{"compound": "Mn₂S₃ (manganese sulfide)", "space_group": "R-3c", "method": "LDA", "remark": "not the ground state", "average volume per atom [Å³ per atom]": 14.0}
{"compound": "HfTiO4", "space_group": "Pmmm", "system": "+0.75% uniaxial strain along [010]", "method": "PBE", "average volume per atom [Å³ per atom]": 11.8}
{"compound": "ScCuCr2S4", "space_group": "P4/mmm", "method": "r2SCAN", "average volume per atom [Å³ per atom]": 16.7}
{"compound": "In₄PAs₂Sb", "space_group": "Cm", "method": "PET-OMAD-S (machine-learned potential)", "average volume per atom [Å³ per atom]": 29.0}